Calculated properties

Formula; System; Functional; Remark; Result
Si₃H₈* dissociation to SiH₃SiH₂* and SiH₃* on the Si-terminated TaSi₂(101̄2) surface at a precoverage of 15.7 F nm⁻²; surface cell area 1.53 nm²; r²SCAN+rVV10//rev-vdW-DF2; "the same calculation in rev-vdW-DF2 missed its lab check on clean surfaces' barriers; the surface itself rearranges; the layer rearranges into a lower form than its reference; an adsorbed state may be short-lived; the layer has a lower arrangement that the search missed; counts from the reactant's rearranged layer; the search may have missed a lower arrangement of the layer; may include a further rebuilding of the surface; no saddle, and the path may rise further"; proposed-path E_max relative to infinitely separated product adsorbates 3.60 eV
surface reaction SiH₂I₂_ad → SiHI₂_ad + H_ad on Si-terminated CoSi₂(111) in the presence of 5.4 coadsorbed Co per nm²; surface cell area 1.12 nm²; optB88-vdW//rev-vdW-DF2; "the same calculation in rev-vdW-DF2 missed its lab check on clean surfaces' barriers; no saddle was found on the path"; "proposed-path E_max relative to infinitely separated product adsorbates 0.53 eV; maximum energy along the proposed reaction path, relative to the gas-phase reactant -2.72 eV"
the reaction SiH4* → SiH3* + H* on Ni/Si-terminated NiSi(111) precovered with 1.3 iPr-amd per nm²; 1.54 nm² cell, iPr-amd: N,N'-diisopropylacetamidinate; RPBE//rev-vdW-DF2; no saddle was found on the path; proposed-path E_max relative to infinitely separated product adsorbates 1.76 eV
NiCl₂* → NiCl* + Cl* over Ni-terminated δ-phase Ni₂Si(100) (setting b < a < c) carrying 22.9 Ni atoms nm⁻²; surface cell area 1.05 nm²; optB88-vdW//rev-vdW-DF2; "the same calculation in rev-vdW-DF2 missed its lab check on clean surfaces' barriers; no saddle was found on the path"; "proposed-path E_max relative to infinitely separated product adsorbates 0.20 eV; maximum energy along the proposed reaction path, relative to the gas-phase reactant -4.15 eV; shift in the gas-referenced energy maximum of the proposed path relative to the clean surface -0.60 eV"
Si₂H₆(ads) → 2 SiH₃(ads) on Mo(321) with 5.4 preadsorbed Si atoms per nm²; surface cell area 1.11 nm²; r²SCAN+rVV10//rev-vdW-DF2; "the same calculation in rev-vdW-DF2 missed its lab check on clean surfaces' barriers; an adsorbed state may be short-lived; the barrier may be far too high, as the top wasn't joined to the reactant; no saddle, as the path falls straight to the products; further bonds break past the saddle"; proposed-path E_max relative to infinitely separated product adsorbates 1.92 eV
the reaction H2* → 2 H* on Ru(0001) precovered with 5.9 C2H5 per nm²; 1.02 nm² cell; optB88-vdW//rev-vdW-DF2; "the same calculation in rev-vdW-DF2 missed its lab check on clean surfaces' barriers; no saddle, as the path falls straight to the products"; proposed-path E_max relative to infinitely separated product adsorbates 0.93 eV